We ran r2SCAN on P substituting for Al at the Σ5 (210)[001] symmetric tilt grain boundary in NiAl with the CsCl structure (substituting for Al 2.1 Å from the boundary plane, one solute atom per 0.73 nm²) (remark: not checked against measurements) and found that its segregation energy relative to a substitutional site in bulk NiAl (negative = favorable segregation) is -0.61 eV.